With r²SCAN, we obtain for Mo$_4$TaTi$_2$W$_2$ (C2/m) a principal EFG component V$_{zz}$ at the Ti site of -0.68 ×10²¹ V/m², an electric field gradient asymmetry η at the titanium nucleus of 0.51, a Ti quadrupolar coupling constant C$_Q$ (absolute value) of 4.06 MHz, a Ti NQR frequency ν$_{NQR}$ (highest line) of 0.847 MHz, a principal EFG component V$_{zz}$ at the Ta site of 2.99 ×10²¹ V/m² and an electric field gradient asymmetry η at the tantalum nucleus of 0.53.
Calculations on AgF$_6$PbSc (P$\bar{3}$1c) with r²SCAN yield an E above hull of 48 meV per atom, an energy of cohesion of 4.63 eV per atom, a density ρ of 5.27 g/cm³ and a formation energy E$_f$ calculated with spin–orbit coupling (SOC) of -2.923 eV per atom.
With HSE, we obtain for F$_4$GeZn (C2/c) a calculated direct gap E$_g$^dir of 4.62 eV and a calculated E$_g$ (with SOC) of 3.98 eV.
With r2SCAN+rVV10, we obtain for K$_2$Pa$_2$PuSe$_6$ (C2/m) a calculated full band gap of the gapped spin channel of 3.05 eV.
With r2SCAN+rVV10, we obtain for C$_{16}$H$_{13}$FN$_2$O$_6$ (P2$_1$) a Bader volume averaged over C sites of 8.6 Å^3, a Bader volume averaged over H sites of 5.7 Å^3, a Bader volume averaged over O sites of 16.0 Å^3, a Bader volume averaged over N sites of 12.0 Å^3 and a Bader volume averaged over F sites of 15.3 Å^3.
Calculations on Ga7AlAs8 (F-43m) with r²SCAN yield a mean Bader effective charge Q$_B$ of Ga of 0.77 e, a mean Bader effective charge Q$_B$ of Al of 2.08 e and a mean Bader effective charge Q$_B$ of As of -0.93 e.
With r²SCAN, we obtain for La$_3$Os (Pnma) a closest La–Os contact distance of 2.70 Å.
Calculations on Ca$_3$IrSi$_3$ (Cmcm) with r²SCAN yield a cell volume per atom of 20.8 A^3/atom.
Calculations on Ca$_2$Cu$_3$Si$_4$Zn (P$\bar{4}$m2) with r²SCAN yield a DOS at the Fermi level of 0.30 per eV per atom.
Calculations on Ca$_3$In$_2$Mg$_3$ (P$\bar{6}$2m) with r²SCAN yield a width of the energy range where the principal components of Re ε differ in sign of 0.00 eV and a mean imaginary part of the interband dielectric function from 800 to 2500 nm of 39.
Calculations on Pu7O12 (R-3) with r2SCAN+U yield a spontaneous magnetization of 1.29 T and a Fermi-level spin polarization of 100 %.
With r²SCAN, we obtain for Al$_8$CaLa$_3$ (P3m1) a principal EFG component V$_{zz}$ at the Ca site of 0.06 ×10²¹ V/m², an electric field gradient asymmetry η at the calcium nucleus of 0.00, a Ca quadrupolar coupling constant C$_Q$ (absolute value) of 0.061 MHz and a Ca NQR frequency ν$_{NQR}$ (highest line) of 0.013 MHz.